## aqueous cleavage of the Ge-O bond of Ge(OH)3-OSiH3 (a cluster model of SiGe's oxide) by H2O2 (keeping its O-O bond), 3 added explicit waters, c(etchant) = 1 mol/L, along the associative path
ωB97M-V/SMD//B3LYP-D4 results
remark: this method missed its lab check
ΔG(separated reactants → reactant complex) at 25 °C: 21.9 kJ/mol
ΔG at 25 °C from the separated reactants to the first transition state (Ge–O bond formation with hydrogen transfer): 51.1 kJ/mol
Gibbs energy of the addition intermediate at 25 °C measured from the isolated reactants: 48.7 kJ/mol
free-energy change from the separated reactants to the second transition state (Ge–O bond scission accompanied by hydrogen transfer) at 25 °C: 70.9 kJ/mol
Gibbs free energy change from the separated reactants to the product complex at 25 °C: 40.9 kJ/mol

## H3PO4-assisted hydrolysis of the Si–N bond in the silicon nitride cluster model Si(NH2)2F-NHSiH3 in aqueous solution, 3 added explicit waters, c(etchant) = 1 mol/L, along the associative path
ωB97M-V/C-PCM//B3LYP-D4 results
remark: this method missed its lab check
ΔG(separated reactants → reactant complex) at 25 °C: 20.3 kJ/mol
G_rel of the 1st TS (forming Si–O bond, 25 °C, zero at separated reactants): 28.5 kJ/mol
ΔG for forming the first intermediate, an adduct, from the separate reactants at 25 °C: -9.2 kJ/mol
free energy at 25 °C of the second activated complex (2 hydrogen transfers) relative to the sum of the individual reactant free energies: 8.9 kJ/mol
G_rel of intermediate 2 (adduct, 25 °C, reference: reactants at infinite separation): -49.5 kJ/mol
G_rel of the 3rd TS (Si-O bond-forming step, T = 25 °C, zero at separated reactants): -24.7 kJ/mol

## the aqueous cleavage of the Ge-O bond of GeH(GeH3)2-OH (a cluster model of germanium) by F⁻, 3 further explicit waters, etchant at 1 mol/L, associative path
r2SCAN-D4/SMD//B3LYP-D4 results
remark: this method missed its lab check
ΔG(separated reactants → reactant complex) at 25 °C: 20.7 kJ/mol
ΔG for forming the first intermediate, an adduct, from the separate reactants at 25 °C: 43.7 kJ/mol
G_rel of intermediate 2 (adduct, 25 °C, reference: reactants at infinite separation): 71.2 kJ/mol
Gibbs free energy change from the separated reactants to the product complex at 25 °C: 43.9 kJ/mol

## breaking of the Sn-O bond in a cluster model of SnO2, Sn(OH)3-OSn(OH)3, on reaction with HF2⁻ in the aqueous phase, 3 additional explicit water molecules, 1 M etchant, pathway in which the metal first binds the incoming group
r2SCAN-D4/SMD//B3LYP-D4 results
remark: this method missed its lab check; includes the metal's uptake of water; the metal may hold too few waters; forms with a further bridge, which can be much lower, were left out
ΔG(separated reactants → reactant complex) at 25 °C: -63.5 kJ/mol
ΔG at 25 °C from the separated reactants to the first transition state (Sn–F bond formation with hydrogen transfer): -53.1 kJ/mol
free-energy difference at 25 °C (first intermediate, with the bond intact and a non-water entering group attached to the metal, minus separated reactants): -103.6 kJ/mol
ΔG‡ of TS2 (Sn–F bond making with H transfer, 25 °C) measured from the separated reactants: -67.4 kJ/mol
free energy of intermediate 2, with the bond unbroken and a new non-aqua ligand on the metal centre, relative to the isolated reactants at 25 °C: -134.4 kJ/mol
ΔG‡ for Sn-O bond cleavage via TS3 measured from the separated reactants at 25 °C: -89.2 kJ/mol

## SiF3–CH3 + H3O⁺(aq) (Si–C acid hydrolysis, low-k OSG cluster model), 4 added explicit waters, c(etchant) = 1 mol/L, along the associative path
r2SCAN-D4/SMD//B3LYP-D4 results
remark: this method missed its lab check; probably too high, as the hydronium must stay beside the bond
ΔG(separated reactants → reactant complex) at 25 °C: 28.9 kJ/mol
ΔG at 25 °C from the separated reactants to the first transition state (Si–O bond formation with hydrogen transfer): 67.1 kJ/mol
Gibbs energy of the addition intermediate at 25 °C measured from the isolated reactants: 64.8 kJ/mol
Gibbs energy of the second transition state relative to the separated reactants (Si-O forms, Si-C breaks and H transfer, 25 °C): 151.5 kJ/mol
Gibbs free energy change from the separated reactants to the product complex at 25 °C: -47.0 kJ/mol

## Si-O bond breaking by H3PO4 in the water-solvated Si(CH3)3-OSiH3 cluster model of a low-permittivity organosilicate, microsolvated by 3 additional H2O, c(etchant) = 1 mol/L, direct path without an adduct
LC-ωPBE-D3(BJ)/SMD//B3LYP-D4 results
remark: this method missed its lab check
ΔG(separated reactants → reactant complex) at 25 °C: 24.9 kJ/mol
activation free energy with respect to the isolated reactants at 25 °C (Si–O scission with new Si–O bond formation and 3 H transfers): 104.4 kJ/mol
Gibbs free energy change from the separated reactants to the product complex at 25 °C: 10.7 kJ/mol

## the aqueous cleavage of the Ge-Si bond of GeF3-SiH3 (a cluster model of SiGe) by HF2⁻, 3 further explicit waters, etchant at 1 mol/L, associative path
ωB97M-V/SMD//B3LYP-D4 results
remark: this method missed its lab check
ΔG(separated reactants → reactant complex) at 25 °C: 22.8 kJ/mol
ΔG for forming the first intermediate, an adduct, from the separate reactants at 25 °C: -9.8 kJ/mol
ΔG‡ of TS2 (Ge–F bond making with H transfer, 25 °C) measured from the separated reactants: 2.0 kJ/mol
G_rel of intermediate 2 (adduct, 25 °C, reference: reactants at infinite separation): -0.4 kJ/mol
ΔG‡ for Ge-Si cleavage with H transfer via TS3 measured from the separated reactants at 25 °C: 132.9 kJ/mol
Gibbs free energy change from the separated reactants to the product complex at 25 °C: -50.9 kJ/mol

## breaking of the B-O bond in a cluster model of B2O3, B(OH)2-OB(OH)2, on reaction with OH⁻ in the aqueous phase, 3 added explicit waters, c(etchant) = 1 mol/L, along the associative path
ωB97M-V/SMD//B3LYP-D4 results
remark: this method missed its lab check
ΔG(separated reactants → reactant complex) at 25 °C: -13.4 kJ/mol
ΔG at 25 °C from the separated reactants to the first transition state (B–O bond formation with hydrogen transfer): 24.2 kJ/mol
Gibbs energy of the addition intermediate at 25 °C measured from the isolated reactants: -25.8 kJ/mol
ΔG_TS2 relative to the free reactants (B-O breaking, T = 25 °C): 17.7 kJ/mol
Gibbs free energy change from the separated reactants to the product complex at 25 °C: -22.5 kJ/mol